Computed values

B2 AlRu (uniaxial [001] strain of -2.4%) was studied in DFT-PBE (remark: without LO-TO splitting), where its top optical phonon equals 316 cm-1.

Within PET-OMat-S (machine-learned potential), ordered In0.5Sc0.5N (R3m) (remark: without LO-TO splitting) is found to have a top optical phonon of 619 cm-1.

ordered Na0.5Li0.5TaO3 (Fm-3m) was studied in MACE-MPA-0+D3(BJ) (machine-learned potential) (remark: without LO-TO splitting), where its top optical phonon equals 989 cm-1.

Within SevenNet-0 (machine-learned potential), Pt6MoNb (P-6m2) (remark: without LO-TO splitting) is found to have a top optical phonon of 139 cm-1.

A sheet of BiSbSe3 was studied in PBE+D3(BJ) (remark: without LO-TO splitting), where its top optical phonon equals 202 cm-1.

ordered Ba0.5Sr0.5Bi3 (P4/mmm) was studied in PET-OMAD-S (machine-learned potential) (remark: without LO-TO splitting), where its top optical phonon equals 115 cm-1.

Zr3SiGe2O12 (P2) was studied in MACE-MPA-0 (machine-learned potential) (remark: without LO-TO splitting), where its top optical phonon equals 942 cm-1.

Within PET-OMat-S (machine-learned potential), MnBaSTe (Pmm2) (remark: without LO-TO splitting) is found to have a top optical phonon of 328 cm-1.